First-principles data

Within r2SCAN+rVV10, C16H16BrNO (P21) is found to have a formation energy of -0.11 eV/atom.
Cs4RuO4 (C2/m) was studied in r2SCAN+rVV10, where its formation energy equals -1.42 eV/atom.
C14H19NO4 (P-1) was studied in r2SCAN+rVV10, where its formation energy equals -0.18 eV/atom.
Co3IrAl4 (P4/mmm) was studied in r²SCAN, where its formation energy equals -0.66 eV/atom.
Within r2SCAN+U, MnCrSnO6 (P42nm) is found to have a formation energy of -1.90 eV/atom.
Within r2SCAN+rVV10, Ca3EuSb2O (I4mm) is found to have a formation energy of -1.89 eV/atom.
Hf3Cu4Ge4 (Immm) was studied in r²SCAN, where its formation energy equals -0.40 eV/atom.
PtAg5 (Cmmm) was studied in r²SCAN, where its formation energy equals -0.02 eV/atom.
Cs4LiPu3O12 (Fmm2) was studied in r²SCAN, where its formation energy equals -2.43 eV/atom.
Within r2SCAN+rVV10, C11H6N2O (P21/c) is found to have a formation energy of 0.17 eV/atom.
Within r²SCAN, La4PtAg3 (Pmm2) is found to have a formation energy of -0.51 eV/atom.
Within r2SCAN+rVV10, ZnIn2Te4 (P-42m) is found to have a formation energy of -0.47 eV/atom.